Sr₂CoO₄ (Cmce) / r²SCAN+U / onset of opposite-spin states below the top of the valence band: 0.12 eV / energy separation between the spin-up and spin-down conduction band minima: 0.22 eV
K2MnF6 (P63mc) / r²SCAN+U / onset of opposite-spin states below the top of the valence band: 0.22 eV / energy separation between the spin-up and spin-down conduction band minima: 0.66 eV
SrNpZrO6 (P-31c) / r²SCAN+U / onset of opposite-spin states below the top of the valence band: 0.30 eV / energy separation between the spin-up and spin-down conduction band minima: 0.12 eV
EuTiF₆ (Fm3̄m) / DFT (r2SCAN) / onset of opposite-spin states below the top of the valence band: 5.39 eV / energy separation between the spin-up and spin-down conduction band minima: 0.47 eV
Ca2CmSbO6 (Pc) / DFT (r2SCAN) / onset of opposite-spin states below the top of the valence band: 0.63 eV / energy separation between the spin-up and spin-down conduction band minima: 0.07 eV
Na₃Cr₃TiSe₈ (R3̄m) / DFT (r2SCAN) / onset of opposite-spin states below the top of the valence band: 0.07 eV / energy separation between the spin-up and spin-down conduction band minima: 0.15 eV
Tl₂Cu₃CrF₁₂ (C2/m) / r²SCAN+U / onset of opposite-spin states below the top of the valence band: 0.12 eV / energy separation between the spin-up and spin-down conduction band minima: 1.53 eV
In₃Cr₂Br₉ (P3m1) / r²SCAN+U+rVV10 / onset of opposite-spin states below the top of the valence band: 0.09 eV / energy separation between the spin-up and spin-down conduction band minima: 0.08 eV
Cm₃AsS₅Cl₂ (Cc) / DFT (r2SCAN) / onset of opposite-spin states below the top of the valence band: 0.16 eV / energy separation between the spin-up and spin-down conduction band minima: 0.01 eV
Sr8CaCu4Re3O24 (Pm-3m) / r²SCAN+U / onset of opposite-spin states below the top of the valence band: 0.03 eV / energy separation between the spin-up and spin-down conduction band minima: 0.21 eV
KBaPuBr₆ (P4₂nm) / r²SCAN+U / onset of opposite-spin states below the top of the valence band: 0.81 eV / energy separation between the spin-up and spin-down conduction band minima: 1.70 eV
RbNaNpCl₆ (P3̄1c) / r²SCAN+U / onset of opposite-spin states below the top of the valence band: 0.64 eV / energy separation between the spin-up and spin-down conduction band minima: 0.66 eV
Rb4La3PuO8 (R-3m) / r²SCAN+U / onset of opposite-spin states below the top of the valence band: 2.37 eV / energy separation between the spin-up and spin-down conduction band minima: 0.06 eV
brownmillerite Sr₂Mn₂O₅ (Ima2) / r²SCAN+U / onset of opposite-spin states below the top of the valence band: 0.72 eV / energy separation between the spin-up and spin-down conduction band minima: 0.13 eV
RbLiPu2S4 (Cmcm) / DFT (r2SCAN) / onset of opposite-spin states below the top of the valence band: 1.79 eV / energy separation between the spin-up and spin-down conduction band minima: 0.94 eV
C₂₈H₂₆CuN₄O₁₀ (P1̄) / r²SCAN+rVV10 / onset of opposite-spin states below the top of the valence band: 0.13 eV / energy separation between the spin-up and spin-down conduction band minima: 0.47 eV